First-principles data

Compound & Case & Method & Remark & Adsorption energy (negative if bound) [eV] \\
\hline
MeSH adsorbed on α-cristobalite SiO2(101) with 2.4 OSiMe3 and 2.4 OH per nm² & coverage 0.61 per nm², intact & HSE06-D3//r²SCAN+rVV10 & not checked against measurements; distant slab atoms move, so it may depend on the cell's size; one of several forms of this termination & -0.52 \\
Ta(NtBu)(NEt2)3 adsorbed on fluorinated α-Al2O3(0001), with 15.3 bridging F per nm² & coverage 0.73 per nm², intact & RPBE-D3//r²SCAN+rVV10 & not checked against measurements & -0.89 \\